With DFT-PBEsol, we obtain for Hf2Ge (space group I4/mcm) (ε_[110] = -3%, uniaxial) an average volume per atom of 18.5 Å³ per atom.
With DFT-r2SCAN, we obtain for Mg4SSe2Te (space group Fmm2) a strong-absorption onset (α = 10 μm⁻¹) of 4.278 eV, a R(589 nm) of 14.89 %, an optical constant n at 589 nm of 2.257, an extinction coefficient at 589 nm of 0.000, an optical constant n at 193 nm of 2.189 and an extinction coefficient at 193 nm of 1.678.